{"compound": "Ca1 Cu2 Ga3", "space_group": "P6/mmm", "method": "GAM", "cell volume per atom [Å³ per atom]": 17.5}
{"compound": "Al3 As2 Ga1 N2", "space_group": "Cmm2", "method": "PBEsol", "density of electronic states g(E) within roughly 0.2 eV on either side of the Fermi level [states/eV per atom]": 0.167}
{"compound": "MoIr2Al", "space_group": "P4/mmm", "method": "LDA", "density of electronic states g(E) within roughly 0.2 eV on either side of the Fermi level [states/eV per atom]": 0.293, "average Fermi velocity [10⁵ m/s]": 6.988}
{"compound": "Al3 Cu1 Ir1", "space_group": "I4mm", "method": "PBEsol", "density of electronic states g(E) within roughly 0.2 eV on either side of the Fermi level [states/eV per atom]": 0.352, "elastic tensor component C11 [GPa]": 234.4, "elastic tensor component C12 [GPa]": 102.9, "elastic tensor component C13 [GPa]": 117.6, "elastic tensor component C33 [GPa]": 135.0, "elastic tensor component C44 [GPa]": -15.02}